## Fe3Co2 (space group P-3m1), -1.5% equibiaxial strain in (0001)
BEEF-vdW results
density of states within about 0.2 eV of the Fermi energy: 0.626 states/eV per atom
electron spin polarization in an energy window around EF: -58.48 %
highest spin moment of any atom: 2.731 μB